## Fe3Mo5O12 (No. 1), start: HSE06
DFT (HSE06) results
band gap of the HSE06 run from which G0W0 starts: 1.45 eV